{"formula": "Bi2ZrSr (11-20) surface", "sg": "R-3m, #166", "case": "film thickness 6.5 Å", "xc": "optB88-vdW", "near-Fermi-level density of states (DOS, window half-width ≈ 0.2 eV) [states/eV per atom]": 0.908}